First-principles data

| crystal | space group | case | theory | remark | binding energy to the dislocation (positive = attractive) at a Fermi level 0.49 eV above the VBM [eV] | binding energy to the dislocation (positive = attractive) at a Fermi level 1.72 eV above the VBM [eV] |
|---|---|---|---|---|---|---|
| SiC | #216 | P_C at the Si core of the 30° Shockley partial dislocation, Burgers vector 1/6⟨112⟩, line along ⟨110⟩, glide plane (111), core structure: glide set, with its core atoms paired along the line, one defect per 12.3 Å of line | DFT-r2SCAN | this method missed its lab check in Si | 0.98 | 0.98 |